r2SCAN+D3 run on hcp Dy (space group P6_3/mmc) (remark: 4f moments left out) finished: spin moment at the Dy site = 0.34 μ_B [measured: ordered moment 9.5 μB (for Dy, same in ferromagnetic and helical states, neutron diffraction)]